compound, space group, functional, remark, result
Na2POF5, Imm2, PBEsol, doubtful, a 6.044 Å; lattice parameter c 6.128 Å
Hf2Se5SnTe, Cm, r²SCAN+D3(BJ), -, a 14.50 Å; unit-cell edge length b 3.818 Å; lattice parameter c 9.155 Å; density 6.794 g/cm^3; ⟨d_NN⟩ 2.669 Å; conventional-cell β 105.7 deg